Simulation summary

crystal	space group	method	remark	result
HfTa3N6	P21/m	r²SCAN	-	driving force (−ΔE) for reaction with solid copper 0.00 eV per Cu atom; mass of Cu taken up in step 1 relative to initial sample mass 0.0 %
C4TaV5	C2/m, No. 12	r²SCAN	the crystal is unstable	driving force (−ΔE) for reaction with solid copper 0.16 eV per Cu atom